Computed values

We ran HSE on LuGeS [P4/nmm] and found that its DOS near EF (about ±0.4 eV) is 0.222 states/eV per atom.